{"formula": "Mg₃Cd₅Te₈", "sg": "Amm2", "case": "Amm2 order with 38% unlike pairs", "xc": "PET-MAD-S 1.6+D3(BJ) (machine-learned potential)", "E − E(Amm2 order, 54% unlike pairs) [meV/atom]": 1.312}